Within r2SCAN+rVV10, the reaction O-Fe(C5H5)* + N2H4 → O-Fe(NHNH2)* + CpH (co-reactant's ligand exchange; following O-H* + FeCp2 → O-Fe(C5H5)* + CpH; the grafted Fe is bonded to one O and one OH of the surface) on α-cristobalite SiO₂(101) with 4.9 single Si-OH groups per nm² (lateral cell area of 1.63 nm²) is found to have a H-C distance at the transition state (a bond that the reaction forms) of 1.26 Å, a Fe-N distance at the transition state (a bond that the reaction forms) of 1.97 Å, a N-H distance at the transition state (a bond that the reaction breaks) of 1.55 Å, a Fe-C distance at the transition state (a bond that the reaction breaks, shortest of 5) of 2.18 Å, a Fe-C distance at the transition state (a bond that the reaction breaks, longest of 5) of 2.81 Å and a lower bound on the transition state's imaginary frequency of 796 cm-1.